Simulation summary

Calculations on PbAs2Se2Te2 (R-3m) (on the lattice of PbAs2S2Te2) with rVV10 yield a lowest zone-center optical phonon frequency (negative if imaginary) of 39.18 cm⁻¹.
Calculations on Na$_{2}$O (sodium oxide) (Pn-3m, No. 224) with RPBE yield a lowest zone-center optical phonon frequency (negative if imaginary) of 15.21 cm⁻¹.
Calculations on RuSi$_{2}$ (ruthenium silicide) (Fm-3m, No. 225) with PBE yield a lowest zone-center optical phonon frequency (negative if imaginary) of 247.2 cm⁻¹.
Calculations on InAgO (P4/mmm) with MACE-MPA-0 (machine-learned potential) yield a lowest zone-center optical phonon frequency (negative if imaginary) of -153.1 cm⁻¹.
With PBE+D3(BJ), we obtain for rhombohedral Sb$_{2}$Se$_{3}$ a lowest zone-center optical phonon frequency (negative if imaginary) of 54.91 cm⁻¹.
Calculations on ordered InP$_{0.4}$As$_{0.6}$ (Cm, No. 8) with PET-OMat-S (machine-learned potential) yield a lowest zone-center optical phonon frequency (negative if imaginary) of 48.92 cm⁻¹.
Calculations on a sheet of P with vdW-DF-C09 yield a lowest zone-center optical phonon frequency (negative if imaginary) of 111.2 cm⁻¹.
With SevenNet-l3i5 (machine-learned potential), we obtain for Al$_{3}$PAs$_{2}$ (Imm2, No. 44) a lowest zone-center optical phonon frequency (negative if imaginary) of 95.73 cm⁻¹.
Calculations on Sr2HfTiO6 (Amm2) with MACE-MPA-0 (machine-learned potential) yield a lowest zone-center optical phonon frequency (negative if imaginary) of 69.44 cm⁻¹.
With PBE, we obtain for trirutile MgSb$_{2}$O$_{6}$ a lowest zone-center optical phonon frequency (negative if imaginary) of 108.2 cm⁻¹.
With PBEsol, we obtain for delafossite ScCuO$_{2}$ (R-3m, No. 166) (at 3 GPa) a lowest zone-center optical phonon frequency (negative if imaginary) of 131.6 cm⁻¹, a direction-averaged optical dielectric constant of 6.125, a long-wavelength refractive index n$_{∞}$ averaged over polarisation directions of 2.475 and a n$_{e}$ − n$_{o}$ of -0.169.
With Tersoff (force field), we obtain for GaAs (gallium arsenide) (-0.8% biaxial strain in the (001) plane) a lowest zone-center optical phonon frequency (negative if imaginary) of 352.9 cm⁻¹.
With PBE, we obtain for ordered ZnS$_{0.5}$Se$_{0.5}$ (P3m1, No. 156) (-1.5% uniaxial strain along [11-20]) a lowest zone-center optical phonon frequency (negative if imaginary) of 56.64 cm⁻¹.
Calculations on cubic KSnI$_{3}$ (at 8 GPa) with PBEsol (remark: doubtful: the k-mesh, or the interpolation on it, may be too coarse) yield a lowest zone-center optical phonon frequency (negative if imaginary) of -44.49 cm⁻¹.
With MACE-MPA-0 (machine-learned potential), we obtain for Ba$_{2}$TiPbO$_{6}$ (barium titanium lead oxide) (P4/mmm, No. 123) a lowest zone-center optical phonon frequency (negative if imaginary) of -303.0 cm⁻¹.
Calculations on Ga$_{3}$Al$_{3}$N$_{5}$Sb (P3m1, No. 156) with PET-OMat-S (machine-learned potential) yield a lowest zone-center optical phonon frequency (negative if imaginary) of 17.49 cm⁻¹.
Calculations on Sc$_{5}$YN$_{6}$ (scandium yttrium nitride) (C2/m, No. 12) with MACE-MPA-0 (machine-learned potential) yield a lowest zone-center optical phonon frequency (negative if imaginary) of 164.2 cm⁻¹.
With PET-MAD-S 1.6 (machine-learned potential), we obtain for CsRbPtCl$_{6}$ (cesium rubidium platinum chloride) (F-43m, No. 216) (at 2 GPa) a lowest zone-center optical phonon frequency (negative if imaginary) of 78.38 cm⁻¹.
Calculations on ordered Ta$_{0.5}$Nb$_{0.5}$WS$_{2}$Se$_{2}$ (P-6m2, No. 187) (+0.8% biaxial strain in the (0001) plane) with PBE+D3(BJ) yield a lowest zone-center optical phonon frequency (negative if imaginary) of 14.91 cm⁻¹.
Calculations on Sb$_{2}$Se$_{2}$Te (R-3m, No. 166) (-2% biaxial strain in the (0001) plane) with r2SCAN+rVV10 yield a lowest zone-center optical phonon frequency (negative if imaginary) of 55.65 cm⁻¹.
With PBE, we obtain for In2AlN3 (I-4m2) a lowest zone-center optical phonon frequency (negative if imaginary) of 103.4 cm⁻¹.
Calculations on WZ InAs with GFN1-xTB (tight binding) yield a lowest zone-center optical phonon frequency (negative if imaginary) of 15.18 cm⁻¹.
With PET-MAD-S 1.6 (machine-learned potential), we obtain for ordered Cd$_{0.5}$Zn$_{0.5}$Se (P3m1, No. 156) (at 6 GPa) a lowest zone-center optical phonon frequency (negative if imaginary) of 30.18 cm⁻¹.
With PBEsol, we obtain for ordered HTa$_{0.5}$Nb$_{0.5}$O$_{3}$ (R-3, No. 148) a lowest zone-center optical phonon frequency (negative if imaginary) of -1417 cm⁻¹, a direction-averaged optical dielectric constant of 7.292, a long-wavelength refractive index n$_{∞}$ averaged over polarisation directions of 2.700 and a n$_{e}$ − n$_{o}$ of -0.018.
With SevenNet-0 (machine-learned potential), we obtain for Co3PtSiGe (Pm) a lowest zone-center optical phonon frequency (negative if imaginary) of 44.79 cm⁻¹.
Calculations on Pt3Cd7 (Im-3m) with PET-OMAD-S (machine-learned potential) yield a lowest zone-center optical phonon frequency (negative if imaginary) of 15.79 cm⁻¹.
With SevenNet-0 (machine-learned potential), we obtain for InBP$_{2}$ (P-4m2, No. 115) a lowest zone-center optical phonon frequency (negative if imaginary) of 133.2 cm⁻¹.
With PBEsol, we obtain for Be$_{2}$C (beryllium carbide) (Fm-3m, No. 225) (+3% uniaxial strain along [110]) a lowest zone-center optical phonon frequency (negative if imaginary) of 558.7 cm⁻¹, a direction-averaged optical dielectric constant of 7.095 and a long-wavelength refractive index n$_{∞}$ averaged over polarisation directions of 2.664. When unstrained Be2C (Fm-3m) is measured, the refractive index is 2.635.
With WC, we obtain for the Li-Cu compound Li$_{3}$Cu (Pm-3m, No. 221) a lowest zone-center optical phonon frequency (negative if imaginary) of 190.1 cm⁻¹.
Calculations on LiBGeO$_{4}$ (I-4, No. 82) (+1.2% biaxial strain in the (001) plane) with SevenNet-0 (machine-learned potential) yield a lowest zone-center optical phonon frequency (negative if imaginary) of 216.6 cm⁻¹.
Calculations on Zn$_{4}$Bi$_{2}$S (zinc bismuth sulfide) (P4/mmm, No. 123) with MACE-MPA-0 (machine-learned potential) yield a lowest zone-center optical phonon frequency (negative if imaginary) of -136.0 cm⁻¹.
With optB88-vdW, we obtain for the W-Ru-Ir-Co compound WRuIrCo (Pmmm, No. 47) (+0.75% uniaxial strain along [100]) a lowest zone-center optical phonon frequency (negative if imaginary) of 85.03 cm⁻¹.